Simulation summary

tetragonal AuAg2In [No. 139]
functional: DFT-r2SCAN
mean density of states in a window of roughly ±0.2 eV centred on E_F: 0.292 states/eV per atom
⟨v_F⟩: 11.86 10⁵ m/s

YCuP, (11-20) slab, approximately 8 Å thick, indexed in the unit cell of the ordered structure
functional: rev-vdW-DF2
calculated E_gap: 0.00 eV

monoclinic PdAuBi4 (010) [No. 14], 10.2 Å slab
functional: DFT-PBEsol
mean density of states in a window of roughly ±0.2 eV centred on E_F: 0.445 states/eV per atom

monoclinic Sn5Ge7 [No. 3], In at the Ge position (site 4 of 4), 1 out of 14
functional: DFT-PBEsol
mean density of states in a window of roughly ±0.4 eV centred on E_F: 0.162 states/eV per atom

monoclinic ordered Ga0.5Al0.5N (010) [No. 8], 4.7 Å slab
functional: rev-vdW-DF2
ionization energy: 5.58 eV

hexagonal La3AgSnS7 [No. 173], Se at the S position (site 2 of 3), 1 out of 14
functional: v2-sregTM
calculated largest energy gap near the Fermi level: 2.192 eV
calculated HOMO-LUMO gap: 2.192 eV

Lu3NiGa2In3 [P-62m]
functional: PBEsol+DMFT
largest long-lived d-shell local moment in the paramagnetic state: 0.028 Bohr magnetons
instantaneous d-shell moment (maximum over sites): 0.990 Bohr magnetons
quasiparticle mass enhancement: 1.033

tetragonal MgAgCu2 (100) [No. 119], 3.8 Å slab
functional: r2SCAN+D4
mean density of states in a window of roughly ±0.2 eV centred on E_F: 0.387 states/eV per atom